KBaAsO4 (Pnma) was studied in DFT (r2SCAN), where its magnitude of the Ba quadrupole coupling constant equals 49.5 MHz, its highest Ba NQR frequency equals 27.4 MHz, its arsenic electric field gradient (Vzz) equals 0.96 ×10²¹ V/m², its η of the EFG at As equals 0.61, its magnitude of the As quadrupole coupling constant equals 7.20 MHz and its highest As NQR frequency equals 3.81 MHz. Pt7Pd2Ca2Sr (R-3m, rhombohedral) was studied in DFT (r2SCAN), where its K0 equals 153 GPa.